compound	space group	case	functional	remark	result
trigonal GaBAs2	P3m1, trigonal	neutral missing arsenic atom (next to 1 B and 3 Ga), supercell of 36 atoms	rMS-RPBEl	-	calculated HOMO-LUMO energy gap ΔE_HL 0.000 eV
CaMgBi	I4/mmm	-	PET-OMat-S (machine-learned potential)	-	G_VRH 21.77 GPa; Young's modulus E in the Hill approximation 54.35 GPa; C11 63.17 GPa; C12 33.30 GPa; C13 14.26 GPa; C33 74.29 GPa
hexagonal Sr6Ca6SnSi5	P-6, hexagonal	-	GAM	-	mixing enthalpy with respect to P-62m SrCaSn and P-62m SrCaSi 7.689 meV/atom
orthorhombic Co2Pt2Cu5	Imm2, orthorhombic	-	DFT-PBEsol	-	electronic density of states near the Fermi level (within about 0.4 eV) 0.828 states/eV per atom; spin polarisation near the Fermi level -59.85 %; highest spin moment of any atom 1.741 Bohr magnetons; mixing enthalpy with respect to I4/mmm Co4Cu5 and I4/mmm Pt4Cu5 -28.41 meV/atom
4H-elemental silver	-	(11-20) slab, d_slab = 5.7 Å	r2SCAN+D3(BJ)	doubtful	electronic density of states near the Fermi level (within about 0.2 eV) 0.432 states/eV per atom
orthorhombic CuInTe2 (copper indium telluride)	Pmn21, orthorhombic	-	DFT-PBEsol	-	electronic density of states near the Fermi level (within about 0.4 eV) 0.132 states/eV per atom
monoclinic Sn4GeS5Se5	Cm, monoclinic	-	HSE06+D3	-	calculated min. direct gap 1.501 eV
tetragonal In (indium)	I4/mmm, tetragonal	substitutional arsenic impurity, site fraction 1/32	DFT-PBEsol	doubtful: the k-mesh, or the interpolation on it, may be too coarse	cell length a 3.189 Å; c-axis lattice parameter 4.982 Å